Computed values

1. Cr1 Ge1 S3 in R$\bar{3}$: r²SCAN+rVV10 strain ε of the layer when freed from the bulk -0.2 %, interlayer distance in the bulk crystal 6.24 Å, closest atomic contact between neighboring layers 3.69 Å